Simulation summary

DFT (r2SCAN) gives TaAl3 (space group I4/mmm) (D022 structure, in uniaxial strain normal to (110), lateral lattice held) a volume change at 18% tensile strain of 18.0 %, a volume change at 21% tensile strain of 21.0 %, a volume change at 24% tensile strain of 24.0 % and a volume change at 27% tensile strain of 27.0 %.